DFT results

RbK₂H₂F [I4/mmm], -0.75% biaxial strain in the (001) plane | M08-SO | theoretical band gap 6.7 eV
Pd₅GeP [P4/mmm] | DFT (PBEsol) | density of states within about 0.2 eV of the Fermi energy 0.429 states/eV per atom | shear modulus (VRH average) 53.91 GPa | aggregate Young's modulus Y (VRH) 147.7 GPa | elastic modulus C11 250.4 GPa | elastic modulus C12 190.0 GPa | elastic modulus C13 141.1 GPa
GeSi2 [Imma], -1% uniaxial strain along [010] | revTPSS | volume per atom 21 A^3/atom
Li3ReO4 [I-42m], at 10 GPa | HSEsol+SOC | theoretical direct gap E_g,dir 1.650 eV
CdTe, +2% biaxial strain in the (110) plane | DFT (r2SCAN) | ρ_calc 5.529 g/cm3 | mean nearest-neighbour distance 2.853 angstrom | shortest Te–neighbor distance in the first coordination shell 2.853 angstrom | maximum first-shell Te–neighbour separation r_max 2.870 angstrom | ε_zz (z normal to the (110) plane) -1.730 %; vs measured: unstrained CdTe (F-43m): density = 5.86 g/cm³ (300 K)
Cs4ZnP2 [R-3m], +0.8% biaxial strain in the (0001) plane | DFT (PBEsol) (remark: doubtful) | average ε_∞ 5.276 | n_∞ (orientational average) 2.297
ZrAgCd₂ [P4/mmm], on the lattice of ZrAgIn2 | hybrid DFT (HSE06) | density of states within about 0.2 eV of the Fermi energy 0.835 states/eV per atom | Fermi velocity averaged over the Fermi surface 3.960 10⁵ m/s
Al₂Ir [P4/mmm] | PET-OMAD-S (machine-learned potential) | volume per atom 17 A^3/atom
LaMnSbO₆ [P312], -3% biaxial strain in the (10-10) plane, other dimensions held | DFT-LDA | maximum local spin moment 2.822 Bohr magnetons
Zr₆GaZn [P6̄m2] | vdW-DF-cx | density of states within about 0.2 eV of the Fermi energy 1.046 states/eV per atom
CaInGeH [P3m1] | HISS | effective mass of electrons 0.28 m0
TaNiAl [P6̄m2], on the lattice of TaNiGa | WC | density of states within about 0.2 eV of the Fermi energy 0.833 states/eV per atom | Fermi velocity averaged over the Fermi surface 2.325 10⁵ m/s | maximum local spin moment 0.001 Bohr magnetons